Computed values

Sn$_{2}$PbGeSe$_{8}$ (P2/m) was studied in rVV10 (remark: doubtful: the cell and its end members may not have kept one structure), where its energy of mixing from Sn3GeSe8 and Pb3GeSe8 in the P2/m structure equals 21.52 meV/atom.

Within r²SCAN+rVV10, SnPb2GeSe8 (P2/m) (remark: doubtful: the cell and its end members may not have kept one structure) is found to have an energy of mixing from Sn3GeSe8 and Pb3GeSe8 in the P2/m structure of 33.89 meV/atom.